DFT results

Ag<sub>6</sub>Mg<sub>2</sub>B in No. 225, with the lattice vectors of Mg<sub>2</sub>Pt<sub>6</sub>B; LDA; average DOS within approximately ±0.2 eV of the Fermi level 0.235 states/eV per atom
Hf2Si in I4/mcm, +2.4% biaxial strain in the (001) plane; LDA (remark: doubtful); average DOS within approximately ±0.2 eV of the Fermi level 0.382 states/eV per atom